Computed values

[r2SCAN+rVV10] VS2I2 (space group P-1): density = 4.44 g/cm³, energy above competing phases = 44 meV/atom, cohesive energy = 3.40 eV/atom